We ran r2SCAN on a Ge vacancy near the interface of SiO2 on Si0.75Ge0.25(001) strained to Si (4.7 Å into the Si0.75Ge0.25 from interface 2, at a site bonded to 1 Ge + 3 Si) (remark: one site in one model; one charge is only metastable; a nearby site is lower; a lower state of another sort isn't counted; the same calculation in HSE06 missed its lab check) and found that its thermodynamic charge transition level ε(+1/0) referenced to the Si0.75Ge0.25 valence band maximum is -0.17 eV.